Computed values

At the TASK level, H_i close to the Si(001)–Al2O3 boundary (0.2 Å into the amorphous Al2O3 from interface 1, the upper (001) face of Si against Al2O3, bonded to 1 O at charge +1, bonded to 1 Si at charge -1) (remark: one site in one model; a metastable level in HSE06; its rebonding leaves an atom further out short of a bond; the same calculation in HSE06 missed its lab check) shows a defect level (0/-1) above EV of silicon of 0.26 eV. At the HISS level, a near-interface V_Si in the Si(001)/SiO2 system, interface model 3 (depth 0.5 Å in Si (interface 1), site coordinated by 4 Si) (remark: one site in one model; one charge is only metastable; includes a wider rearrangement of the stack; the same calculation in HSE06 missed its lab check) shows a defect level (0/-1) above EV of silicon of 2.21 eV.